Simulation summary

compound & space group & system & method & energy relative to the unstrained cell [meV/atom] & mean in-plane stress, positive in tension [GPa] \\
\hline
PdAgCu2 & P4/mmm, No. 123 & -1.5% biaxial strain in the (001) plane & EAM (force field) & 1.056 & -0.890 \\